Computed values

At the BEEF-vdW on rescaled rev-vdW-DF2 geometries level, a substitutional I atom in the top layer of Pd(111) (I moves off-site on relaxation) (remark: the same calculation in rev-vdW-DF2 missed its lab check on pure metals) shows a substitution energy ΔE$_{sub}$ (I source: HI gas minus 0.5 H$_2$, Pd sink: solid Pd) of -1.24 eV and a ΔE$_{seg}$ (this site minus the equivalent site at 4.5 Å depth) of -1.53 eV.

According to BEEF-vdW on rescaled rev-vdW-DF2 geometries, C in place of one Ni atom 1.7 Å below the Ni/Si-terminated NiSi(111) surface (axes b < a < c, C relaxes off the site) (remark: the same calculation in rev-vdW-DF2 missed its lab check on pure metals) has a substitutional formation energy (C from CH$_4$(g) − 2 H$_2$(g), Ni to ferromagnetic solid Ni) of 3.61 eV and a ΔE$_{seg}$ (this site minus the equivalent site at 4.0 Å depth) of -0.54 eV.

At the r2SCAN+rVV10 on rescaled rev-vdW-DF2 geometries level, the CoAl(110) slab with one Br atom substituted at the Al site 2.1 Å below its Al/Co-terminated surface (remark: the same calculation in rev-vdW-DF2 missed its lab check on pure metals; the slab may have a lower magnetic state) shows a substitution energy ΔE$_{sub}$ (Br source: HBr gas minus 0.5 H$_2$, Al sink: solid Al) of 5.33 eV and a ΔE$_{seg}$ (this site minus the equivalent site at 4.1 Å depth) of -1.02 eV.

According to RPBE on rescaled rev-vdW-DF2 geometries, substitutional B at the Mo site 0.1 Å below the Mo/Si-terminated (110) surface of tetragonal MoSi$_2$ (B moves off-site on relaxation) (remark: the same calculation in rev-vdW-DF2 missed its lab check on pure metals) has an E$_{form}$(B_Mo) with respect to BH$_3$(g) − 3/2 H$_2$(g) and solid Mo of 1.67 eV.

According to rev-vdW-DF2, the Al-terminated Al$_3$Ta(110) surface with one Al atom at 1.1 Å depth replaced by I (I moves off-site on relaxation) (remark: this method missed its lab check on pure metals; metastable, as the impurity lies lower away from the site) has a substitution energy ΔE$_{sub}$ (I source: HI gas minus 0.5 H$_2$, Al sink: solid Al) of 1.59 eV and a ΔE$_{seg}$ (this site minus the equivalent site at 4.0 Å depth) of -2.73 eV.

At the RPBE on rescaled rev-vdW-DF2 geometries level, substitutional Ga at the Ni site 3.8 Å below the Si-terminated NiSi$_2$(111) surface (remark: the same calculation in rev-vdW-DF2 missed its lab check on pure metals) shows a substitution energy of Ga for Ni (Ga referenced to gas-phase GaH$_3$ minus 3/2 H$_2$, Ni to ferromagnetic bulk Ni) of 2.03 eV.

At the r2SCAN+rVV10 on rescaled rev-vdW-DF2 geometries level, a single Ru_Mo defect on a site 2.3 Å under the stepped (321) surface of Mo (remark: the same calculation in rev-vdW-DF2 missed its lab check on pure metals) shows a formation energy of substitutional Ru on the Mo site (referenced to the elemental solids) of 0.80 eV and a ΔE$_{seg}$ (this site minus the equivalent site at 4.0 Å depth) of 0.26 eV.

At the RPBE on rescaled rev-vdW-DF2 geometries level, Cl in place of one Rh atom 2.2 Å below the stepped Rh(211) surface (Cl relaxes off the site) (remark: the same calculation in rev-vdW-DF2 missed its lab check on pure metals; metastable, as the impurity lies over 1 eV lower away from the site) shows a substitution energy ΔE$_{sub}$ (Cl source: HCl gas minus 0.5 H$_2$, Rh sink: solid Rh) of 3.37 eV and a ΔE$_{seg}$ (this site minus the equivalent site at 4.5 Å depth) of -0.60 eV.

According to r2SCAN+rVV10 on rescaled rev-vdW-DF2 geometries, the Rh_Al defect in the first atomic plane of the Al-terminated (001) facet of θ-CuAl$_2$ (Rh moves off-site on relaxation) (remark: the same calculation in rev-vdW-DF2 missed its lab check on pure metals) has a formation energy of substitutional Rh on the Al site (referenced to the elemental solids) of -0.85 eV and a ΔE$_{seg}$ (this site minus the equivalent site at 4.7 Å depth) of 0.11 eV.

According to BEEF-vdW on rescaled rev-vdW-DF2 geometries, substitutional Mg at the Nb site 4.1 Å below the Si-terminated NbSi$_2$(10$\bar{1}$2) surface (remark: the same calculation in rev-vdW-DF2 missed its lab check on pure metals) has a formation energy of substitutional Mg on the Nb site (referenced to the elemental solids) of 2.97 eV.

At the RPBE on rescaled rev-vdW-DF2 geometries level, Ti in place of one Si atom 5.1 Å below the Si-terminated PtSi(011) surface (axes b < a < c) (remark: the same calculation in rev-vdW-DF2 missed its lab check on pure metals) shows a formation energy of substitutional Ti on the Si site (referenced to the elemental solids) of 0.27 eV.

According to rev-vdW-DF2, Mo in place of one Si atom 0.3 Å below the Si-terminated C49-TiSi2(021) surface (axes a < c < b) (remark: this method missed its lab check on pure metals; the real surface would probably be partly covered by its own adatoms) has a formation energy of substitutional Mo on the Si site (referenced to the elemental solids) of 1.95 eV and a ΔE$_{seg}$ (this site minus the equivalent site at 5.1 Å depth) of -0.23 eV.